DFT results

Formula; Symmetry; System; Theory; Result
tetragonal VNi₂Si₃; P-4m2; -; r2SCAN meta-GGA; density of states within about 0.4 eV of the Fermi energy 0.593 states/eV per atom
Pb4Sn3S4Se3; Cm; Sb substituting for S (site 3 of 4), 1 in 12; DFT (PBEsol); "lattice parameter a 7.249 angstrom; length of lattice vector b 4.201 angstrom; cell length c 24.15 angstrom; avg. dopant–NN distance (6 neighbors) 3.052 angstrom; change in average atomic volume 0.756 %"